Calculated properties

ZrFe₆Ge₆ [P6/mmm], (101̄1) surface plane, 11.3-Å-thick slab; GGA-PBEsol (remark: not the ground state); net magnetic moment μ 0.74 μ_B/atom